According to r2SCAN, the (100) face of orthorhombic Y3Co in Pnma (terminated by 2 Y over Co) has a site-projected magnetic moment of the outermost Co atoms of 0.74 Bohr magnetons.
At the r2SCAN level, the (100) face of tetragonal Co2FeAl in P4/mmm (terminated by half a layer of Co over FeAl) shows a site-projected magnetic moment of the outermost Co atoms of 2.04 Bohr magnetons and a site-projected magnetic moment of the outermost Fe atoms of 3.12 Bohr magnetons.
At the r2SCAN level, the (101) face of orthorhombic Fe3Co in Immm (terminated by half a layer of Fe over Fe and Co) shows a site-projected magnetic moment of the outermost Fe atoms of 3.10 Bohr magnetons and a site-projected magnetic moment of the outermost Co atoms of 1.98 Bohr magnetons.
According to r²SCAN+U, the (10-11) surface of 2H-AgFeO2 in P63/mmc (ending in half a plane of Fe over O) has a site-projected magnetic moment of the outermost Fe atoms of 3.49 Bohr magnetons.
According to r²SCAN+U, the (100) face of cubic ScCrF6 in Fm-3m (terminated by F over ScCrF4) has a site-projected magnetic moment of the outermost Cr atoms of 2.32 Bohr magnetons.
At the r2SCAN level, the (10-1) face of Ruddlesden–Popper La4Co3O10 in P21/c (terminated by half a layer of Co over O) shows a site-projected magnetic moment of the outermost Co atoms of 2.12 Bohr magnetons.
According to r2SCAN, the (10-12) face of trigonal BiRuSbO6 in P-31c (terminated by 2 O over 2 O and RuSb) has a site-projected magnetic moment of the outermost Ru atoms of 0.40 Bohr magnetons.
At the r²SCAN+U level, the (10-14) surface of ZnNiO2 in R-3m (ending in ZnNiO2 over ZnNiO2) shows a site-projected magnetic moment of the outermost Ni atoms of 1.67 Bohr magnetons.
At the r2SCAN level, the (100) face of cubic GdAl2 in Fd-3m (terminated by half a layer of Al over Gd) shows a site-projected magnetic moment of the outermost Gd atoms of 7.37 Bohr magnetons.
According to r2SCAN, the (001) face of α-Sr2Cu(BO3)2 (terminated by 2 O over SrB) has a site-projected magnetic moment of the outermost Cu atoms of 0.57 Bohr magnetons.
At the r2SCAN level, the (001) face of monoclinic Gd2AlGe2 in C2/c (terminated by half a layer of Al over Gd) shows a site-projected magnetic moment of the outermost Gd atoms of 7.19 Bohr magnetons.
At the r²SCAN+U level, the (131) face of orthorhombic La2NiO3F2 in Cccm (terminated by OF over F) shows a site-projected magnetic moment of the outermost Ni atoms of 1.63 Bohr magnetons.
According to r2SCAN, the (100) face of orthorhombic VNiGe in Pnma (terminated by V over Ni) has a site-projected magnetic moment of the outermost V atoms of 1.77 Bohr magnetons.
At the r2SCAN level, the (10-10) face of 4H-barium rhodate in P63/mmc (terminated by half a layer of Ba2O2 over 2 O) shows a site-projected magnetic moment of the outermost Rh atoms of 0.54 Bohr magnetons.
According to r²SCAN+rVV10, the (010) surface of AgVP2S6 in P2/c (ending in Ag over 2 S) has a site-projected magnetic moment of the outermost V atoms of 1.69 Bohr magnetons.
At the r²SCAN+U level, the (110) face of columbite-type nickel metavanadate (terminated by O over O and NiV) shows a site-projected magnetic moment of the outermost Ni atoms of 1.63 Bohr magnetons.
According to r²SCAN+rVV10, the (110) face of monoclinic iridium pentafluoride in C2/c (terminated by F over F and F) has a site-projected magnetic moment of the outermost Ir atoms of 0.83 Bohr magnetons.
According to r²SCAN+U, the (101) face of melilite-type Ba2FeGe2O7 (terminated by O over Ba, 2 O, Ge and FeO) has a site-projected magnetic moment of the outermost Fe atoms of 3.30 Bohr magnetons.
According to r2SCAN, the (010) face of monoclinic CaV4O8 in Cm (terminated by CaV4O8 over CaV4O8) has a site-projected magnetic moment of the outermost V atoms of 0.66 Bohr magnetons.
At the r²SCAN+rVV10 level, the (010) face of triclinic C28H22CuN8O6 in P-1 (terminated by H over O (out of CHO), H, half a layer of H, H, 2 N, C, CH (out of CHO) and O) shows a site-projected magnetic moment of the outermost Cu atoms of 0.64 Bohr magnetons.
At the r²SCAN+U level, the (110) face of orthorhombic CaFe5O7 in Cmcm (terminated by half a layer of O over half a layer of Fe, half a layer of O and 2 O) shows a site-projected magnetic moment of the outermost Fe atoms of 3.21 Bohr magnetons.
At the r²SCAN+U level, the (021) surface of Mg3Fe4V6O24 in P-1 (ending in half a plane of O over O, O, O, O, half a plane of O and O) shows a site-projected magnetic moment of the outermost Fe atoms of 3.89 Bohr magnetons.
At the r²SCAN+U level, the (2-1-112) face of rhombohedral SrMn(SeO4)2 in R-3 (terminated by 2 O (out of SrMn(SeO4)2) over SrMnSe2O6 (out of SrMn(SeO4)2) and SrMn(SeO4)2) shows a site-projected magnetic moment of the outermost Mn atoms of 4.18 Bohr magnetons.
At the r²SCAN+rVV10 level, the (001) face of monoclinic C12H12Cl4Cu2N6 in C2/c (terminated by H over CH, H (out of CuH), C (out of C2H), C, Cl, N, C (out of CCl), CH (out of C2H), Cu (out of CuH), C and NH2Cl) shows a site-projected magnetic moment of the outermost Cu atoms of 0.57 Bohr magnetons.
At the r2SCAN level, the (100) surface of C15 ZrZn2 in Fd-3m (ending in half a plane of Zr over 2 Zn) shows a site-projected magnetic moment of the outermost Zr atoms of 0.63 Bohr magnetons.
At the r2SCAN level, the (100) face of orthorhombic manganese ditelluride in Pnnm (terminated by Te over Mn) shows a site-projected magnetic moment of the outermost Mn atoms of 4.00 Bohr magnetons.
At the r2SCAN level, the (100) face of orthorhombic LaCrS3 in Pnma (terminated by S over La) shows a site-projected magnetic moment of the outermost Cr atoms of 2.76 Bohr magnetons.
According to r2SCAN, the (10-11) face of rhombohedral Y6IrO12 in R-3 (terminated by O over O and Y) has a site-projected magnetic moment of the outermost Ir atoms of 1.14 Bohr magnetons.
According to r²SCAN+U, the (110) face of tavorite-type vanadium fluorophosphate (terminated by half a layer of V over O) has a site-projected magnetic moment of the outermost V atoms of 0.80 Bohr magnetons.
According to r2SCAN, the (10-12) face of hexagonal chromium diboride in P63/mmc (terminated by Cr over B) has a site-projected magnetic moment of the outermost Cr atoms of 1.89 Bohr magnetons.
According to r²SCAN+U, the (010) surface of Ni2SiO4 in Pnma (ending in half a plane of Ni over O) has a site-projected magnetic moment of the outermost Ni atoms of 1.58 Bohr magnetons.
According to r²SCAN+U, the (01-12) face of 3R-cuprous chromite (terminated by O over CuCr) has a site-projected magnetic moment of the outermost Cr atoms of 2.39 Bohr magnetons.